DFT results

- amorphous Ga2O3, O atom (neighbours Ga at 1.84 Å (which has 4 O), Ga at 1.85 Å (4 O), Ga at 2.11 Å (6 O); 3.77 Å from the defect) at an O vacancy (charge +2; the missing O was bonded to 3 Ga; nearest metals Ga at 1.6 Å, Ga at 2.5 Å, Ga at 2.7 Å, Ga at 3.2 Å and Ga at 3.3 Å): r2SCAN with a full core hole (remark: such values missed their lab check; a learned potential made the glass) defect-induced shift of the same atom's O K-edge onset 0.35 eV, change in oxygen K-edge X-ray absorption centroid energy from that of the same atom without the defect 0.08 eV
- Mo(CO)6 adsorbed on a free monolayer of WS2, coverage 0.72 per nm², intact: RPBE-D3//r2SCAN+rVV10 (remark: not checked against measurements) adsorption energy (negative if bound) -0.43 eV
- Ge(111)-Cl surface with 9.6 nm⁻² of additional adsorbed Cl on top of one Cl per top Ge atom, reaction 1/2 Cl2(g) → Cl(surface), 1.25 nm² supercell: HSE06//r2SCAN+rVV10 (remark: r2SCAN+rVV10 missed its lab check on metals; a rebuilt layer, which a real surface needn't reach) coverage-averaged reaction energy, 0 → this coverage -1.03 eV, mean reaction energy between 6.4 nm⁻² and this coverage -1.20 eV
- zinc-blende BP (F-43m), interstitial Ta, charge +1, no free-carrier scattering, 1e20 defects/cm³: PBEsol (partly with r2SCAN force constants) + T-matrix and Boltzmann transport (remark: the same calculation in r2SCAN missed its lab check on dopants that give free carriers; from a small supercell, whose images affect the defect strongly) decrease in the lattice contribution to the thermal conductivity at 300 K 85 %, extra thermal resistivity at T = 300 K 11 m K/kW